DFT results

| Crystal | Symmetry | Case | Theory | Result |
|---|---|---|---|---|
| Ni3Ge2 (11-20) | P-6m2 | slab thickness = 5.8 Å | PBEsol | mean nearest-neighbor separation 2.355 Å; separation of the film's two opposite outermost atomic planes 4.194 Å; closest atom–atom distance 2.280 Å |
| WAl2 (100) | Cmmm | slab thickness = 5.5 Å | LDA | mean nearest-neighbor separation 2.656 Å; separation of the film's two opposite outermost atomic planes 4.113 Å; closest atom–atom distance 2.535 Å |
| ordered SnSe1.25S0.75 | Cm | two-dimensional crystal, 1 ML | PBE+D3(BJ) | mean nearest-neighbor separation 2.648 Å; distance between the outermost atomic planes 3.248 Å; a 7.536 Å; unit cell dimension b 13.04 Å |
| ordered W0.5Mo0.5O3 | Amm2 | two-dimensional crystal, 2 monolayers | rev-vdW-DF2 | mean nearest-neighbor separation 1.810 Å; distance between the outermost atomic planes 13.64 Å; mean interlayer distance 7.256 Å |